crystal; space group; functional; bulk modulus [GPa]
ZrNiPd2; P63/mmc; DFT (r2SCAN); 186